Computed values

compound & symmetry & case & method & remark & result & lab value \\
\hline
L12 VIr3 (3 1 1) surface & - & thickness t = 3.4 Å & PBEsol+DMFT & - & computed band gap 0.00 eV & - \\
Mn4Al4Si3Ge & I4mm, no. 107 & - & r2SCAN & doubtful: it includes the strain energy of another functional's geometry & energy of mixing from MnAlGe and MnAlSi in the P4/nmm structure 8.016 meV/atom & - \\
ordered Mn3Si0.75Ge0.25 & Pm-3m, no. 221 & - & MACE-MPA-0 (machine-learned potential) & - & transverse speed of sound in a polycrystal 3.244 km/s; elastic Debye temperature 481.3 K & - \\
LaPdCuSn2 & P21/m & (010) surface, 8.9 Å film & r2SCAN & - & work function 4.08 eV & - \\
γ-InSe & - & - & HSE06+D3(BJ) & - & computed widest gap near the Fermi level 1.216 eV; computed gap between filled and empty levels 1.216 eV & band gap 1.26 eV (γ, single crystal, 300 K, direct) \\
Sc2Pd2Ge3 (0 1 0) surface & Cmcm, no. 63 & thickness t = 8.8 Å & r2SCAN & - & density of states within about 0.2 eV of the Fermi level 0.531 states/eV per atom & - \\
Ga8Te3Se3S2 & Cm, no. 8 & neutral S vacancy (site 1 of 2), 32-atom supercell, referenced to the pure elements & LDA & doubtful: it includes the strain energy of another functional's geometry & formation energy 3.18 eV & - \\
Ta11Ru & Immm & - & SevenNet-0 (machine-learned potential) & - & bulk modulus 206 GPa & - \\
ScBiSe3 (0 1 0) surface & P2_1/m, no. 11 & thickness t = 7.9 Å & r2SCAN & - & ionization energy 5.79 eV & - \\
SrMgSe2 (10-10) surface & R-3m, no. 166 & thickness t = 9.5 Å & TASK & doubtful: the cells may differ in a second way, such as a distortion that only some of them made, so their differences needn't come from the stated change & ionization energy 4.31 eV & - \\
Zr3SSe3Te2 & P3m1 & As substituting for Te (site 1 of 2), 1 in 8 & r2SCAN+SOC & doubtful: it includes the strain energy of another functional's geometry & substitution energy 1.06 eV & - \\
Zr3FeAl3Si2 (10-10) surface & P-62m, no. 189 & thickness t = 5.7 Å & PBEsol & - & density of states within about 0.2 eV of the Fermi level 0.623 states/eV per atom & - \\